rev-vdW-DF2//r²SCAN+rVV10 gives (tert-butylimido)tris(dimethylamido)tantalum adsorbed on a full inhibitor layer of aniline (bound by aniline → C6H6N* + ½ H2; 2.0 per nm²) on clean W(110) (supercell area of 1.48 nm²) (remark: not checked against measurements) a non-dissociative adsorption energy (negative if bound) of -0.96 eV.
B2GP-PLYP-D3(BJ)//ωB97X-D3(BJ) predicts that the gas-phase dissociative ionization e⁻ + HfCl2(OMe)2 → HfCl(OMe)2⁺ + Cl + 2 e⁻ (remark: not checked against measurements) has a thermochemical threshold E$_{th}$(0 K) of 11.82 eV.
LC-ωPBE-D3(BJ)/SMD//B3LYP-D4 with no outer waters and a literature proton hydration energy gives the aqueous equilibrium C7H5NO4 ⇌ C7H4NO4⁻ + H⁺ (ligand, in any protonation state: dipicolinate) (remark: the same calculation in ωB97M-V/SMD missed its lab check; the method's mean absolute error on like measurements is 3.8 log units) a pKa value at 25 °C of 2.9.
PBEsol on r²SCAN geometries predicts that vacancy-assisted Mo migration in NNb in P-6m2 (on the Nb sublattice, in a pair with one Nb vacancy) (remark: not checked against measurements) has an E$_b$(solute–vacancy), with E$_b$ > 0 for attraction of 0.10 eV.
RPBE//rev-vdW-DF2 gives the reaction CH3C(CH2)C(CH3)CH3* → dmbd* + H* on Ru(10-15) (dmbd: 2,3-dimethylbutadiene) a forward activation barrier from the adsorbed reactant of 0.07 eV.
LAK + Boltzmann transport with a constant mean free path predicts that RhSi in P2$_1$/c (r²SCAN geometry, a < b < c setting) (remark: the same calculation in r2SCAN missed its lab check) has a directionally averaged low-field Hall coefficient R$_0$ at T = 295 K of 9.14 ×10⁻¹⁰ m³/C.
rev-vdW-DF2//r²SCAN+rVV10 gives bis(ethylcyclopentadienyl)ruthenium adsorbed on a full inhibitor layer of acetylacetone (enol) (bound by Hacac + OH* → C5H7O2* + H2O; 2.8 per nm²) on Cu2O(100) with 5.6 bridging OH per nm² (a model of copper's native oxide) (1.43 nm² cell) (remark: not checked against measurements) a non-dissociative adsorption energy (negative if bound) of -0.55 eV.
a collision-limit estimate on PBE0-D3(BJ) with Lindemann falloff predicts that the gas-phase reaction Al(CH3CH(CH2)CH3)Cl2 → AlCl2 + CH3CH(CH2)CH3 (remark: not checked against measurements) has an upper-limit log10 k (k in s⁻¹) at 300 °C with 100 Pa of N$_2$ as bath gas of -9.6.
optB88-vdW//r²SCAN+rVV10 predicts that the reaction C6H15OSi* + H* → C6H16OSi at a full inhibitor layer of butyl(dimethylamino)dimethylsilane (bound by SiMe2(nBu)(NMe2) + H* → SiC6H15* + C2H7N; 2.1 per nm²) on non-crystalline SiO$_2$ with 4.1 surface OH groups per square nanometer (supercell area of 1.45 nm²) (remark: r2SCAN+rVV10 missed its lab check on layers' densities and losses; one patch of a glass that a learned potential made; the slab has a lower form) has a ΔE$_{rxn}$ to the adsorbed products of 1.90 eV, a reaction energy after desorption of the gaseous product of 3.21 eV and a reaction energy for desorption of the gaseous product of 1.31 eV.
r²SCAN+rVV10 gives a free-standing (111) slab of polar orthorhombic (Pca21) ZrO$_2$ with 5 cation layers (c as polar axis, F⁻ bound to the positive polar surface and F on O sites of the negative one, areal density 1 per 46 Å² each) (remark: not checked against measurements; the k-mesh can miss a band edge) an E$_{ea}$ relative to the bulk conduction-band edge (positively polarised face) of 3.15 eV and an EA (bulk band edge, negative polar face) of 2.80 eV.
LAK on r²SCAN geometries predicts that an O atom (bonded to 4 In; 3.28 Å from the defect) at an O vacancy holding one H (charge +1; as H on metal; the missing O was bonded to 4 In; nearest metals In at 2.1 Å, In at 2.2 Å, In at 2.6 Å, In at 3.0 Å and In at 3.5 Å) in a-InZnO (In:Zn = 2:1) (remark: such values missed their lab check; a learned potential made the glass) has a C_Q (e²qQ/h) of ¹⁷O of 1.19 MHz.
optB88-vdW//r²SCAN+rVV10 gives the reaction ethanedithiol → C2H5S2* + H* (by S-H scission, with the H going to the surface's N; ethanedithiol = 1,2-ethanedithiol) on bare TiN(100) slab (supercell area of 1.16 nm²) (remark: r2SCAN+rVV10 missed its lab check on barriers) an apparent activation energy relative to the separated reactants of -0.98 eV.
optB88-vdW//rev-vdW-DF2 gives the decomposition of surface-bound SiH$_4$ to surface-bound SiH$_3$ and H on Mo(110) with 7.1 coadsorbed F atoms per nm² (A = 1.12 nm²) (remark: the same calculation in rev-vdW-DF2 missed its lab check on clean surfaces' barriers; the layer rearranges into a higher form than its reference, and a lower one may exist; an adsorbed state may be short-lived; it may split as it lands) a forward activation barrier from the adsorbed reactant of 0.02 eV.
PBE0-D3(BJ)//ωB97X-D3(BJ) gives gaseous AlMe2(NH2) (name: amidodimethylaluminium) a first vertical ionization energy of 9.34 eV.
PBE0-D3(BJ) on r²SCAN+rVV10 geometries predicts that the reaction Si-O + HCl → Si-Cl + H-O of one molecule with one Si-O bond in amorphous Si$_{36}$F$_8$O$_{68}$ representing fluorosilicate glass (SiOF) with 7 at.% F (single 1.62 Å bond picked for low TS energy, attacked Si 4-fold coordinated by O, leaving O 2-fold coordinated by Si, bond angle at that O 131°) (remark: not checked against measurements; the glass is a bond-switching model) has an energy of the pre-reaction complex relative to the gas-phase molecule and the bare glass of -0.31 eV.
ωB97M-V//ωB97X-D3(BJ) predicts that the gas-phase dissociative electron attachment e⁻ + HfCl3(NHtBu) → HfCl2(NHtBu)⁻ + Cl (remark: not checked against measurements) has a thermochemical threshold E$_{th}$(0 K) of 4.46 eV.